First-principles data

RPBE//rev-vdW-DF2 run on dissociation step *CH3C(C)CH → *CH3CC + *CH on the (110) facet of Mo (remark: not checked against measurements) finished: ΔrE for separately adsorbed species = -0.83 eV
r2SCAN+rVV10//rev-vdW-DF2 run on the reaction C2H5* → CH3CH* + H* on Ru(10-15) (remark: not checked against measurements) finished: ΔrE for separately adsorbed species = -0.24 eV